With PET-OMAD-S (machine-learned potential), we obtain for Ca4SSe3 [P4/mmm] a GH of 34.27 GPa, a modulus of elasticity (Hill average) of 84.19 GPa, an elastic stiffness coefficient c11 of 95.05 GPa, an elastic stiffness coefficient c12 of 41.40 GPa, an elastic stiffness coefficient c13 of 18.51 GPa and an elastic stiffness coefficient c33 of 118.1 GPa.
Calculations on GeZr2O6 [Cm] with PBEsol yield a GH of 47.59 GPa, a modulus of elasticity (Hill average) of 128.7 GPa, a Voigt-Reuss-Hill Poisson ratio ν_VRH of 0.352, a polycrystalline P-wave velocity of 6.330 km s⁻¹ and a polycrystalline transverse sound velocity of 3.025 km s⁻¹.
Calculations on HfCoGe [P4/nmm] with MACE-MPA-0 (machine-learned potential) yield a GH of 75.58 GPa, a modulus of elasticity (Hill average) of 195.6 GPa, an elastic stiffness coefficient c11 of 229.1 GPa, an elastic stiffness coefficient c12 of 88.36 GPa, an elastic stiffness coefficient c13 of 130.1 GPa and an elastic stiffness coefficient c33 of 299.3 GPa.
Calculations on ScAgHfS4 [Imma] with PET-OMAD-S (machine-learned potential) yield a GH of 23.47 GPa, a modulus of elasticity (Hill average) of 63.89 GPa, a Voigt-Reuss-Hill Poisson ratio ν_VRH of 0.361, a polycrystalline P-wave velocity of 4.573 km s⁻¹, a polycrystalline transverse sound velocity of 2.132 km s⁻¹ and a ΘD (elastic) of 258.6 K.
Calculations on V3TiZr2O2 [Imm2] with PET-OMat-S (machine-learned potential) (remark: doubtful: the cell is unstable against strain in DFT) yield a GH of 30.88 GPa, a modulus of elasticity (Hill average) of 84.59 GPa, a Voigt-Reuss-Hill Poisson ratio ν_VRH of 0.369, a polycrystalline P-wave velocity of 5.086 km s⁻¹, a polycrystalline transverse sound velocity of 2.314 km s⁻¹ and a ΘD (elastic) of 315.3 K.
With PET-MAD-S 1.6 (machine-learned potential), we obtain for Fr3CsBr4I4 [Amm2] a GH of 4.82 GPa, a modulus of elasticity (Hill average) of 12.39 GPa, a Voigt-Reuss-Hill Poisson ratio ν_VRH of 0.286, a polycrystalline P-wave velocity of 1.872 km s⁻¹, a polycrystalline transverse sound velocity of 1.025 km s⁻¹ and a ΘD (elastic) of 92.86 K.
Calculations on GaRh5CoMo [Pmmm] with SevenNet-l3i5 (machine-learned potential) yield a GH of 79.09 GPa, a modulus of elasticity (Hill average) of 214.3 GPa, a maximum zone-centre phonon frequency ω_max of the modelled cell of 229.2 1/cm, a mixing enthalpy with respect to P4/mmm MoRh6Ga and P4/mmm MoCo6Ga of -5.370 meV per atom, a Voigt-Reuss-Hill Poisson ratio ν_VRH of 0.355 and a polycrystalline P-wave velocity of 5.654 km s⁻¹.
With PET-OMat-S (machine-learned potential), we obtain for GaZr3N [Cmcm] a GH of 81.03 GPa, a modulus of elasticity (Hill average) of 202.8 GPa, a Voigt-Reuss-Hill Poisson ratio ν_VRH of 0.251, a polycrystalline P-wave velocity of 5.953 km s⁻¹, a polycrystalline transverse sound velocity of 3.432 km s⁻¹ and a ΘD (elastic) of 439.0 K.
Calculations on GaZn2AuLa [I4mm] with MACE-MPA-0 (machine-learned potential) yield a GH of 23.91 GPa, a modulus of elasticity (Hill average) of 64.36 GPa, an elastic stiffness coefficient c11 of 97.43 GPa, an elastic stiffness coefficient c12 of 44.21 GPa, an elastic stiffness coefficient c13 of 63.90 GPa and an elastic stiffness coefficient c33 of 91.59 GPa.
Calculations on Al7Ru [Fmmm] with PET-OMat-S (machine-learned potential) yield a GH of 54.44 GPa, a modulus of elasticity (Hill average) of 139.7 GPa, a Voigt-Reuss-Hill Poisson ratio ν_VRH of 0.283, a polycrystalline P-wave velocity of 6.784 km s⁻¹, a polycrystalline transverse sound velocity of 3.730 km s⁻¹ and a ΘD (elastic) of 497.7 K.
With PET-OMat-S (machine-learned potential), we obtain for NiGe2 [Pnnm] a GH of 34.03 GPa, a modulus of elasticity (Hill average) of 91.80 GPa, a Voigt-Reuss-Hill Poisson ratio ν_VRH of 0.349, a polycrystalline P-wave velocity of 4.527 km s⁻¹, a polycrystalline transverse sound velocity of 2.182 km s⁻¹ and a ΘD (elastic) of 291.0 K.
Calculations on AlZnY2 [P4/mmm] with PET-OMAD-S (machine-learned potential) yield a GH of 34.50 GPa, a modulus of elasticity (Hill average) of 86.85 GPa, a relative total energy (Fm-3m phase taken as zero) of -2.18 meV per atom, a Voigt-Reuss-Hill Poisson ratio ν_VRH of 0.259, a polycrystalline P-wave velocity of 4.587 km s⁻¹ and a polycrystalline transverse sound velocity of 2.617 km s⁻¹.
With MACE-MPA-0 (machine-learned potential), we obtain for Zr3Ga [Pm-3n] a GH of 50.40 GPa, a modulus of elasticity (Hill average) of 129.4 GPa, an elastic stiffness coefficient c11 of 183.4 GPa, an elastic stiffness coefficient c12 of 57.88 GPa, an elastic stiffness coefficient c44 of 43.51 GPa and a Voigt-Reuss-Hill Poisson ratio ν_VRH of 0.284.
With PET-MAD-S 1.6 (machine-learned potential), we obtain for LiRbGeF6 [P312] a GH of 15.06 GPa, a modulus of elasticity (Hill average) of 38.92 GPa, an elastic stiffness coefficient c11 of 53.37 GPa, an elastic stiffness coefficient c12 of 20.48 GPa, an elastic stiffness coefficient c13 of 19.31 GPa and an elastic stiffness coefficient c33 of 55.67 GPa.
Calculations on In3Hg2CdSb3Te3 [Cm] with MACE-MPA-0 (machine-learned potential) yield a GH of 14.40 GPa, a modulus of elasticity (Hill average) of 38.27 GPa, a Voigt-Reuss-Hill Poisson ratio ν_VRH of 0.329, a polycrystalline P-wave velocity of 3.044 km s⁻¹, a polycrystalline transverse sound velocity of 1.538 km s⁻¹ and a ΘD (elastic) of 154.8 K.
With MACE-MPA-0+D3(BJ) (machine-learned potential), we obtain for Sc3AsS2Se4 [Cm] a GH of 29.66 GPa, a modulus of elasticity (Hill average) of 73.24 GPa and a Voigt-Reuss-Hill Poisson ratio ν_VRH of 0.235.
With PBEsol, we obtain for Sc4AsN3 [Pm-3m] a GH of 115.0 GPa, a modulus of elasticity (Hill average) of 275.8 GPa, a maximum zone-centre phonon frequency ω_max of the modelled cell of 488.8 1/cm, a Voigt-Reuss-Hill Poisson ratio ν_VRH of 0.200, a polycrystalline P-wave velocity of 8.197 km s⁻¹ and a polycrystalline transverse sound velocity of 5.021 km s⁻¹.
With PBEsol, we obtain for Cd6S2SeTe3 [P3m1] a GH of 14.43 GPa, a modulus of elasticity (Hill average) of 39.28 GPa, an elastic stiffness coefficient c11 of 70.00 GPa, an elastic stiffness coefficient c12 of 37.14 GPa, an elastic stiffness coefficient c13 of 33.21 GPa and an elastic stiffness coefficient c33 of 77.43 GPa.
With PET-OMat-S (machine-learned potential), we obtain for Cu3GeN [Pm-3m] a GH of 22.94 GPa, a modulus of elasticity (Hill average) of 64.82 GPa, an elastic stiffness coefficient c11 of 162.5 GPa, an elastic stiffness coefficient c12 of 104.4 GPa, an elastic stiffness coefficient c44 of 19.58 GPa and a Voigt-Reuss-Hill Poisson ratio ν_VRH of 0.413.
Calculations on GaInZn4Y6 [C2/m] with PET-OMAD-S (machine-learned potential) yield a GH of 29.93 GPa, a modulus of elasticity (Hill average) of 77.15 GPa, a Voigt-Reuss-Hill Poisson ratio ν_VRH of 0.289, a polycrystalline P-wave velocity of 4.089 km s⁻¹, a polycrystalline transverse sound velocity of 2.228 km s⁻¹ and a ΘD (elastic) of 262.1 K.
Calculations on VWSi4 [P4/nmm] with PET-OMat-S (machine-learned potential) yield a GH of 142.0 GPa, a modulus of elasticity (Hill average) of 340.8 GPa, an elastic stiffness coefficient c11 of 302.9 GPa, an elastic stiffness coefficient c12 of 159.9 GPa, an elastic stiffness coefficient c13 of 97.57 GPa and an elastic stiffness coefficient c33 of 389.1 GPa.
Calculations on AgCu2Ir3Sc6 [Immm] with PET-OMat-S (machine-learned potential) yield a GH of 44.72 GPa, a modulus of elasticity (Hill average) of 119.5 GPa, a maximum zone-centre phonon frequency ω_max of the modelled cell of 275.5 1/cm, a mixing enthalpy with respect to Fm-3m Sc2IrCu and Fm-3m Sc2IrAg of 0.309 meV per atom, a Voigt-Reuss-Hill Poisson ratio ν_VRH of 0.336 and a polycrystalline P-wave velocity of 4.595 km s⁻¹.
With PET-OMAD-S (machine-learned potential), we obtain for SnAlNb4C2 [P-6m2] a GH of 88.51 GPa, a modulus of elasticity (Hill average) of 224.2 GPa, an elastic stiffness coefficient c11 of 258.5 GPa, an elastic stiffness coefficient c12 of 91.51 GPa, an elastic stiffness coefficient c13 of 119.0 GPa and an elastic stiffness coefficient c33 of 265.1 GPa.
Calculations on PbBa4O5 [I4] with PBEsol yield a GH of 38.28 GPa, a modulus of elasticity (Hill average) of 97.37 GPa, an elastic stiffness coefficient c11 of 129.1 GPa, an elastic stiffness coefficient c12 of 46.00 GPa and an elastic stiffness coefficient c13 of 41.69 GPa.